| Crystal | Space group | Method | Remark | Ratio of bulk modulus to shear modulus | Longitudinal elastic wave velocity (v$_{l}$) [km/s] | Transverse acoustic velocity [km/s] | Average sound speed v$_{avg}$ [km/s] | θ$_{D}$ [K] | Theoretical minimum κ$_{L}$ [W m⁻¹ K⁻¹] |
|---|---|---|---|---|---|---|---|---|---|
| La3(TeO6)(BO3) | P63 | r²SCAN | - | 2.34 | 5.46 | 2.85 | 3.19 | 394 | 1.1 |
| RbSF$_{5}$ | Pnma | r²SCAN | - | 2.42 | 2.81 | 1.45 | 1.63 | 191 | 0.49 |
| BaGa$_{2}$B$_{2}$O$_{7}$ | Cmcm | r²SCAN | - | 2.54 | 5.44 | 2.77 | 3.10 | 399 | 1.1 |
| CaLaNi$_{4}$In$_{2}$ | Pmm2 | r²SCAN | metallic, and in good metals electrons carry most of the heat | 2.22 | 4.14 | 2.20 | 2.46 | 276 | 0.68 |
| Cu$_{5}$O$_{4}$(AsO$_{4}$)$_{2}$ | P$\bar{1}$ | r²SCAN | - | 2.03 | 4.91 | 2.68 | 2.99 | 393 | 1.1 |
| ordered Sr$_{0.5}$Ca$_{0.5}$AgF$_{3}$ | P2$_{1}$/c | r²SCAN | - | 3.66 | 4.19 | 1.87 | 2.11 | 250 | 0.70 |
| TiF$_{4}$ | P$\bar{1}$ | r2SCAN+rVV10 | - | 1.66 | 3.31 | 1.91 | 2.12 | 270 | 0.72 |
| La$_{2}$Pd$_{5}$Cu$_{2}$ | P4/mmm | r²SCAN | metallic, and in good metals electrons carry most of the heat | 4.46 | 3.97 | 1.65 | 1.87 | 211 | 0.58 |